[DFT-r2SCAN] Rb2SnBr3Cl3 [No. 42], neutral interstitial Cl, 36-atom host supercell: net spin magnetic moment per cell = 1 μ_B, highest spin moment of any atom = 0.471 μ_B
[PET-MAD-S 1.6 (machine-learned potential)] Ta2W2CN3 [No. 42]: bulk modulus B_0 = 283 GPa
[DFT-r2SCAN] ThCr2Si2-type BaRh2As2 [I4/mmm], (101) surface, 11.5 Å film: work function φ = 4.1 eV
[DFT (LDA)] WNbS2Se2 [No. 156], neutral Se on the S site (next to 3 Nb), 24-atom host supercell: electronic density of states near the Fermi level (within about 0.4 eV) = 0.381 states/eV per atom